TiZrHfN3 in Imm2, #44; PET-OMat-S (machine-learned potential); bulk modulus: 248 GPa
Zr4CN3 in C2/m, #12; GGA-PBEsol; volume: 12.1 Å³ per atom
NbSe2 in P63/mmc, sheet, 2 layers; DFT-LDA; density of states within about 0.2 eV of the Fermi level: 0.900 states/eV per atom
NbTiSi2 in Immm, #71, (010) facet, 8.9 Å film; WC; density of states within about 0.2 eV of the Fermi level: 0.644 states/eV per atom